When the reaction Al(Me2amd)2* + F* → Al vacancy + AlF(Me2amd)2(g) (Me2amd = N,N'-dimethylacetamidinate) at a top Al atom (originally bonded to 2 O and 2 F) on F-covered amorphous Al2O3 (7.2 F atoms/nm²) (in-plane supercell area: 1.11 nm2) is calculated with rev-vdW-DF2//r²SCAN+rVV10 (remark: not checked against measurements; crowded by its periodic images; one patch of a glass that a learned potential made; the surface is metastable, as it has a lower form), the energy required for desorption of the etch product is 2.65 eV.
When the reaction Hf(HCOO)4* + 4 H* (on O) → Hf vacancy holding 4 H + Hf(HCOO)4(g) at a top Hf atom (originally bonded to 5 O) on bare a-HfO2 (in-plane supercell area: 1.19 nm2) is calculated with r²SCAN+rVV10 (remark: not checked against measurements; a state may be metastable; one patch of a glass that a learned potential made), the energy required for desorption of the etch product is 3.57 eV.